Calculated properties

Task: estimate the DD-r2SCANH result for SrTiSn2O6 (P4mm).
Answer: computed electronic band gap 2.77 eV

Q: What does vdW-DF2 give for CuAg₆Au₅ (001) (Immm, no. 71) (6.0 Å thick film)?
A: The computed electronic band gap is 0.00 eV.

Q: What does hybrid DFT (HSE06) give for Ni₂HfSi₂ (100) (P4/nmm, no. 129) (7.4 Å thick film)?
A: The computed electronic band gap is 0.00 eV.

Q: What does hybrid DFT (HSE06) give for Bi₂MgGa (P4/mmm, no. 123)?
A: The computed electronic band gap is 0.00 eV.

Q: What does hybrid DFT (HSE06) give for Co₅Fe₃ (112̄0) (P3m1, no. 156) (3.7 Å thick film)?
A: The computed electronic band gap is 0.00 eV.

Q: What does hybrid DFT (HSE06) give for AuV₄SiC₂ (112̄0) (P6̄m2, no. 187) (5.8 Å thick film)?
A: The computed electronic band gap is 0.00 eV.

Task: estimate the MS-B86bl result for PuSrO₄ (112̄0) (R3̄m, no. 166) (7.8 Å thick film) (remark: doubtful).
Answer: computed electronic band gap 0.00 eV

Task: estimate the hybrid DFT (HSE06) result for W₂VSi₆ (110) (I4/mmm, no. 139) (9.0 Å thick film).
Answer: computed electronic band gap 0.00 eV

Q: What does DFT (r2SCAN) give for Ni₂VTiGe₄ (I4/mmm, no. 139)?
A: The computed electronic band gap is 0.00 eV.

Task: estimate the DFT-PBEsol result for ZnPdF₆ (112̄0) (R3̄, no. 148) (12.5 Å thick film).
Answer: computed electronic band gap 0.60 eV

Task: estimate the HISS result for SrZn2F6 (C2/m).
Answer: computed electronic band gap 7.98 eV

Task: estimate the GW (G₀W₀@r2SCAN) result for Ba₃Si₂GeO₉ (R3̄m, no. 166).
Answer: computed electronic band gap 5.77 eV

Task: estimate the TPSSh result for Al₂Ca₂O₅ (Ima2, no. 46).
Answer: computed electronic band gap 4.72 eV

Q: What does DFT (r2SCAN) give for RhZrMg₂ (100) (I4/mmm, no. 139) (10.7 Å thick film)?
A: The computed electronic band gap is 0.00 eV.

Task: estimate the HISS result for InCa₃N₃ (Cmcm, no. 63).
Answer: computed electronic band gap 1.44 eV

Q: What does PBEsol+D3(BJ) give for a two-dimensional crystal of As₂Se₃ (C2/m, no. 12) (2-layer)?
A: The computed electronic band gap is 0.64 eV.
When bulk As2Se3 (amorphous) is measured, the optical gap is 1.8 eV (bulk glass).

Q: What does OFR2 give for InAg₃ (100) (Pmmn, no. 59) (7.1 Å thick film)?
A: The computed electronic band gap is 0.00 eV.

Task: estimate the GW (G₀W₀@HSE06) result for Li₃As (Immm, no. 71).
Answer: computed electronic band gap 1.91 eV

Task: estimate the HSE03 result for a (100) thin film of RhRu₅Ta₆ (approximately 12 Å in thickness, {110}-oriented in the parent tetragonal frame, cobalt in place of the outermost ruthenium).
Answer: computed electronic band gap 0.00 eV

Task: estimate the hybrid DFT (HSE06) result for BiNbZr₂ (110) (P4/mmm, no. 123) (7.8 Å thick film).
Answer: computed electronic band gap 0.00 eV

Task: estimate the hybrid DFT (HSE06) result for Pd₇Sc₃ (100) (C2/m, no. 12) (14.1 Å thick film).
Answer: computed electronic band gap 0.00 eV

Task: estimate the PBEsol+DMFT result for ZnMgFe₄Mn₂N₂ (I4/mmm, no. 139).
Answer: computed electronic band gap 0.00 eV

Q: What does DFT-PBEsol give for CuAl (010) (P2₁/m, no. 11) (6.0 Å thick film)?
A: The computed electronic band gap is 0.00 eV.
Experimentally, bulk CuAl (C2/m) has a band gap of 0 eV (metallic, no gap).

Task: estimate the PBEsol+DMFT result for Cu₈Co (101) (I4/mmm, no. 139) (9.7 Å thick film).
Answer: computed electronic band gap 0.00 eV